DFT results

1. surface reaction HCOOH* → HCO* + OH* on Mo(110) precovered with 2.3 (EtCp)/nm², in-plane cell area 1.75 nm²: harmonic transition-state theory on r2SCAN+rVV10//rev-vdW-DF2 (remark: the same calculation in rev-vdW-DF2 missed its lab check on clean surfaces' barriers) log10 of the rate constant of the forward reaction in s⁻¹ at 200 °C 11.3, log10 of the rate constant of the forward reaction in s⁻¹ at 300 °C 11.7, log10 of the rate constant of the forward reaction in s⁻¹ at 400 °C 11.9, 300 °C reverse rate constant per site at unit coverages, log10(k/s⁻¹) -1.2
2. the reaction Rh(Me-amd)(CO)2* → Rh(Me-amd)(CO)* + CO* on Rh(111) precovered with 7.6 CO per nm², 1.57 nm² cell, Me-amd: N,N'-dimethylacetamidinate: harmonic transition-state theory on rev-vdW-DF2 (remark: this method missed its lab check on clean surfaces' barriers; may be too fast, as any rise to the separated fragments isn't counted) log10 of the rate constant of the forward reaction in s⁻¹ at 200 °C 12.3, log10 of the rate constant of the forward reaction in s⁻¹ at 300 °C 12.6, log10 of the rate constant of the forward reaction in s⁻¹ at 400 °C 12.8
3. reaction Ru(dmpd)2* → Ru(dmpd)* + dmpd* on Ru(0001) precovered with 7.5 O per nm², 1.59 nm² cell, dmpd: 2,4-dimethylpentadienyl: harmonic transition-state theory on optB88-vdW//rev-vdW-DF2 (remark: the same calculation in rev-vdW-DF2 missed its lab check on clean surfaces' barriers; the barrier may be far too high, as the path may not begin at the reactant's lowest pose; DFT didn't follow the whole path; the saddle is mainly another motion than the bond's breaking; may be too fast, as any rise to the separated fragments isn't counted) log10 of the rate constant of the forward reaction in s⁻¹ at 200 °C 4.3, log10 of the rate constant of the forward reaction in s⁻¹ at 300 °C 5.9, log10 of the rate constant of the forward reaction in s⁻¹ at 400 °C 7.0
4. the reaction NbCl5* → NbCl4* + Cl* on Si-terminated NbSi2(10-12) precovered with 9.8 H per nm², 1.53 nm² cell: harmonic transition-state theory on optB88-vdW//rev-vdW-DF2 (remark: the same calculation in rev-vdW-DF2 missed its lab check on clean surfaces' barriers; the surface itself rearranges; the layer rearranges into a higher form than its reference, and a lower one may exist; may be too fast, as any rise to the separated fragments isn't counted) log10 of the rate constant of the forward reaction in s⁻¹ at 200 °C 10.5, log10 of the rate constant of the forward reaction in s⁻¹ at 300 °C 10.9, log10 of the rate constant of the forward reaction in s⁻¹ at 400 °C 11.2, log10 of the probability of reaction per impinging gas molecule at 300 °C, provided the layer does not block it 0.0
5. reaction of adsorbed NH3 with adsorbed I to form adsorbed NH2 and adsorbed HI on the Al-terminated (10-11) facet of Ni2Al3: harmonic transition-state theory on rev-vdW-DF2 (remark: this method missed its lab check on barriers; the path's real top is probably higher; only an estimate, as no saddle converged) log10(k_f/s⁻¹) at 200 °C, per site at unit coverages -6.1, log10(k_f/s⁻¹) at 300 °C, per site at unit coverages -2.7, log10(k_f/s⁻¹) at 400 °C, per site at unit coverages -0.2, 300 °C reverse rate constant per site at unit coverages, log10(k/s⁻¹) 7.7
6. reaction Ir(MeCp)(chd)* → Ir(MeCp)* + chd* on Ir(211) precovered with 5.5 H per nm², 1.82 nm² cell, chd: 1,3-cyclohexadiene: harmonic transition-state theory on optB88-vdW//rev-vdW-DF2 (remark: the same calculation in rev-vdW-DF2 missed its lab check on clean surfaces' barriers; an adsorbate's ring lies on the surface, and has nearly left its metal; may be too fast, as any rise to the separated fragments isn't counted) log10 of the rate constant of the forward reaction in s⁻¹ at 200 °C 9.0, log10 of the rate constant of the forward reaction in s⁻¹ at 300 °C 9.7, log10 of the rate constant of the forward reaction in s⁻¹ at 400 °C 10.1
7. the reaction Hf(NH3)F2* → Hf(NH3)F* + F* on Hf/N-terminated HfN(100): harmonic transition-state theory on RPBE//rev-vdW-DF2 log10 of the rate constant of the forward reaction in s⁻¹ at 200 °C -2.8, log10 of the rate constant of the forward reaction in s⁻¹ at 300 °C -0.4, log10 of the rate constant of the forward reaction in s⁻¹ at 400 °C 1.4, 300 °C reverse rate constant per site at unit coverages, log10(k/s⁻¹) 6.8
8. SiH2CH2CHCH2(ads) → CH2CHCH2(ads) + SiH2(ads) on NiSi(010) (Ni–Si termination, axis order b < a < c): harmonic transition-state theory on optB88-vdW//rev-vdW-DF2 (remark: the same calculation in rev-vdW-DF2 missed its lab check on barriers) log10 of the rate constant of the forward reaction in s⁻¹ at 200 °C 2.9, log10 of the rate constant of the forward reaction in s⁻¹ at 300 °C 4.7, log10 of the rate constant of the forward reaction in s⁻¹ at 400 °C 6.0, 300 °C reverse rate constant per site at unit coverages, log10(k/s⁻¹) 4.3
9. elementary step cyclo[C(CC)CCHCHCH]_ads → CCHCHCHCCC_ads at the Al/Ru-terminated RuAl(110) surface: harmonic transition-state theory on optB88-vdW//rev-vdW-DF2 (remark: the same calculation in rev-vdW-DF2 missed its lab check on barriers) log10 of the rate constant of the forward reaction in s⁻¹ at 200 °C 5.0, log10 of the rate constant of the forward reaction in s⁻¹ at 300 °C 6.6, log10 of the rate constant of the forward reaction in s⁻¹ at 400 °C 7.7, lg(k_rev/s⁻¹) at 300 °C 5.1
10. reaction SiH3CH3* → CH3* + SiH3* on Si-terminated CoSi2(111) precovered with 0.7 iPr-dad per nm², 1.49 nm² cell, iPr-dad: 1,4-diisopropyl-1,4-diazabutadiene: harmonic transition-state theory on rev-vdW-DF2 (remark: this method missed its lab check on clean surfaces' barriers) log10 of the rate constant of the forward reaction in s⁻¹ at 200 °C -8.5, log10 of the rate constant of the forward reaction in s⁻¹ at 300 °C -5.0, log10 of the rate constant of the forward reaction in s⁻¹ at 400 °C -2.6, 300 °C reverse rate constant per site at unit coverages, log10(k/s⁻¹) -10.2, log10 of the probability of reaction per impinging gas molecule at 300 °C, provided the layer does not block it -16.9
11. reaction MoCp2* → Mo(cyclo[CCHCHCHCH])(Cp)* + H* on Si-terminated hexagonal MoSi2(10-11): harmonic transition-state theory on optB88-vdW//rev-vdW-DF2 (remark: the same calculation in rev-vdW-DF2 missed its lab check on barriers; the surface itself rearranges; a lower path, on which other bonds change too, may exist; a much lower path may exist) log10 of the rate constant of the forward reaction in s⁻¹ at 200 °C -0.9, log10 of the rate constant of the forward reaction in s⁻¹ at 300 °C 1.8, log10 of the rate constant of the forward reaction in s⁻¹ at 400 °C 3.8
12. CH3CH* → CH3C* + H*, Al/Cu-terminated η2-CuAl(001), axes b < c < a: harmonic transition-state theory on optB88-vdW//rev-vdW-DF2 (remark: the same calculation in rev-vdW-DF2 missed its lab check on barriers) log10 of the rate constant of the forward reaction in s⁻¹ at 200 °C -4.3, log10 of the rate constant of the forward reaction in s⁻¹ at 300 °C -1.2, log10 of the rate constant of the forward reaction in s⁻¹ at 400 °C 1.0, 300 °C reverse rate constant per site at unit coverages, log10(k/s⁻¹) 2.2